Simulation summary

r2SCAN gives hexagonal K₂LiBi in P6/mmm a net magnetic moment of 0.00 μB/atom.

r2SCAN gives cubic ZrMnNi₄ in F4̄3m a net magnetic moment of 0.85 μB/atom.

HSE06 gives orthorhombic KAgPdO₂ in Cmcm a net magnetic moment of 0.00 μB/atom.

HSEsol gives hexagonal AlBS₃ in P6₁ a net magnetic moment of 0.00 μB/atom.

r2SCAN+rVV10 gives KAg4VO4 in F-43m a net magnetic moment of 0.00 μB/atom.

r2SCAN+U predicts that monoclinic MnPd₂O₆ in P2/m (remark: the magnetic order is undecided) has a net magnetic moment of 0.33 μB/atom.

r2SCAN+rVV10 predicts that cubic Cs₂CoPdF₆ in Fm3̄m has a net magnetic moment of 0.10 μB/atom.

r2SCAN gives cubic GdLuAl₄ in F4̄3m a net magnetic moment of 1.31 μB/atom.

HSE06 predicts that LuAsO4 in P2/c has a net magnetic moment of 0.00 μB/atom.

HSEsol gives BaCdSiS4 in I222 a net magnetic moment of 0.00 μB/atom.

PBE0 predicts that BaPb2F6 in I4/mmm has a net magnetic moment of 0.00 μB/atom.

r2SCAN+U predicts that monoclinic K₂MnCrO₄ in Pc has a net magnetic moment of 0.38 μB/atom.

PBE gives CsCuO in I4/mmm a net magnetic moment of 0.00 μB/atom.

PBE gives TiNiCu in I4mm a net magnetic moment of 0.00 μB/atom.

r2SCAN predicts that tetragonal ThPt₂Ge₂ in P4/nmm has a net magnetic moment of 0.00 μB/atom.

r2SCAN+D4 gives monoclinic Al₂NbO₅F in C2/m a net magnetic moment of 0.00 μB/atom.

r2SCAN gives TaW3C4 in P-6m2 a net magnetic moment of 0.00 μB/atom.

PBE gives cubic KClO₃ in P2₁3 a net magnetic moment of 0.00 μB/atom.

r2SCAN gives hexagonal Fe₃Zn₂Ge in P6/mmm a net magnetic moment of 1.05 μB/atom.

r2SCAN predicts that tetragonal Hf₂Zr₂In in I4/mmm has a net magnetic moment of 0.00 μB/atom.

r2SCAN+U gives triclinic CaMn₄Si₅O₁₅ in P1̄ (remark: the magnetic order is undecided) a net magnetic moment of 0.00 μB/atom.

r2SCAN+rVV10 predicts that monoclinic ordered CoI₁.₅Cl₀.₅ in C2 has a net magnetic moment of 0.00 μB/atom.

r2SCAN+rVV10 predicts that Ge2Sb2Te5 in P3m1 has a net magnetic moment of 0.00 μB/atom.

r2SCAN+U predicts that tetragonal KCuCrF₆ in P4mm has a net magnetic moment of 0.00 μB/atom.